Simulation summary

Sn at the Σ5 (001) twist grain boundary in bcc Mo, substituting for Mo 0.4 Å from the boundary plane, one solute atom per 0.99 nm²
functional: r²SCAN
remark: this method missed its lab check
segregation energy from a substitutional site in bulk Mo (negative if bound): -0.54 eV